Compound & Case & Method & Remark & Result \\
\hline
clean copper (100) surface & reaction HfCp(NMe2)3 → Hf(C5H5)(NMe2)2* + NMe2* (HfCp(NMe2)3 = (cyclopentadienyl)tris(dimethylamido)hafnium), 1.01 nm² supercell, gas pressure 10 Pa & transition-state theory on r²SCAN+rVV10 & this method missed its lab check on sticking probabilities; crowded by its periodic images; the adsorbed molecule has a nearly broken bond; the product can fall back, so it assumes a further step that takes 1 s & log10 of the net rate per site in s⁻¹, ignoring competing reactions (150 °C) 0.1; log10 of the net rate per site in s⁻¹, ignoring competing reactions (250 °C) -0.2; log10 of the net rate per site in s⁻¹, ignoring competing reactions (350 °C) -0.7; log10 of the net rate per site in s⁻¹, ignoring competing reactions (450 °C) -2.7 \\
clean TiN(100) & reaction [C7H5O2]* + Ru(tmm)(CO)3 → [C7H5O2]Ru(tmm)(CO)2* + CO (Ru(tmm)(CO)3 = tricarbonyl(trimethylenemethane)ruthenium) at a full inhibitor layer of benzoic acid (bound by PhCOOH → C7H5O2* + ½ H2; 5.6 per nm²), less one molecule per cell,, 1.78 nm² supercell, gas pressure 10 Pa & transition-state theory on rev-vdW-DF2//r²SCAN+rVV10 & not checked against measurements; from a constrained structure, not a true saddle; the final products' energy is unknown; with estimated vibrations & log10 of the net rate per site in s⁻¹, ignoring competing reactions (150 °C) -87.1; log10 of the net rate per site in s⁻¹, ignoring competing reactions (250 °C) -70.9; log10 of the net rate per site in s⁻¹, ignoring competing reactions (350 °C) -59.9 \\